the reaction SiH(CH3)3* → SiH(CH3)2* + CH3* on Ir(111) precovered with 3.1 acac per nm², 1.61 nm² cell, acac: acetylacetonate by rev-vdW-DF2 (remark: this method missed its lab check on clean surfaces' barriers; the layer has a lower arrangement that the search missed; the layer rearranges into a lower form than its reference; the search may have missed a lower arrangement of the layer; the barrier may be too low, as DFT didn't follow the whole path) → E_TS − E_IS, with the adsorbed reactant as initial state 2.60 eV, transition-state energy relative to the gas-phase reactant 2.27 eV
the reaction SiCl4* → SiCl3* + Cl* on Si-terminated CoSi2(111) precovered with 1.3 iPr-amd per nm², 1.49 nm² cell, iPr-amd: N,N'-diisopropylacetamidinate by rev-vdW-DF2 (remark: this method missed its lab check on clean surfaces' barriers; the saddle is mainly another motion than the bond's breaking) → E_TS − E_IS, with the adsorbed reactant as initial state 0.98 eV, transition-state energy relative to the gas-phase reactant 0.52 eV
reaction Rh(EtCp)(cod)* → Rh(EtCp)* + cod* on Rh(111) precovered with 5.7 NH per nm², 1.57 nm² cell, cod: 1,5-cyclooctadiene by r²SCAN+rVV10//rev-vdW-DF2 (remark: the same calculation in rev-vdW-DF2 missed its lab check on clean surfaces' barriers; the barrier may be too high, as the path starts above the reactants' lowest state; the energy of spin polarization is rev-vdW-DF2's; DFT didn't follow the whole path; the slab's lower magnetic state isn't used) → E_TS − E_IS, with the adsorbed reactant as initial state 2.71 eV, transition-state energy relative to the gas-phase reactant 1.44 eV
SiCl4(ads) → SiCl3(ads) + Cl(ads) on C54 TiSi2(111) (Si termination, C6H6 precoverage 1.7 nm⁻²), 1.82 nm² cell by rev-vdW-DF2 (remark: this method missed its lab check on clean surfaces' barriers) → E_TS − E_IS, with the adsorbed reactant as initial state 0.53 eV, transition-state energy relative to the gas-phase reactant 0.02 eV